First-principles data

Co2Pt2Ni3Al7 (#123), on the lattice of Ir2Pt2Ni3Al7 / r2SCAN+rVV10 / electronic DOS in a window of about ±0.4 eV centered on the Fermi energy: 0.455 states/eV per atom
CrCoPt6 (#99), +2% biaxial strain in the (001) plane / DFT-PBEsol / electronic DOS in a window of about ±0.4 eV centered on the Fermi energy: 1.326 states/eV per atom / largest local spin magnetic moment μ_spin: 2.649 μB / elastic strain energy: 11.77 meV/atom / mean in-plane stress σ∥ (positive = tensile): 6.207 GPa